Calculated properties

BaMg2Ge2 (I4/mmm) by HSE → computed band gap 0.00 eV